RPBE ΔSCF on r2SCAN+rVV10 geometries run on pristine Cu(111), surface Cu atom (bonded to H and 9 Cu, and to Si of the adsorbate; 0.1 Å above the adsorbate-free surface's top heavy atom; one of 2 alike) beside intact adsorbed SiH3Me, coverage 1.14 per nm² (remark: its lab check passed, but had no case like this) finished: Fermi-referenced Cu 2p3/2 XPS binding energy calibrated to a single measured peak = 933.35 eV, Cu 2p3/2 binding energy shift relative to the substrate peak = 0.54 eV